DFT results

bare Pt(111) surface, surface Pt atom (bonded to H and 9 Pt; 0.1 Å above the adsorbate-free surface's top heavy atom) beside the adsorbed product of the step NH2* → NH* + H* (earlier: NH2 is adsorbed alone), 0.94 nm⁻² coverage
functional: PBEsol ΔSCF on r²SCAN+rVV10 geometries
remark: the program warned about the relaxation's electronic state; the product may have lower forms
core-level Pt 4f7/2 binding energy (from the Fermi level, calibrated to one measured line): 71.48 eV
core-level Pt 4f7/2 binding-energy shift (relative to the substrate's own line): 0.42 eV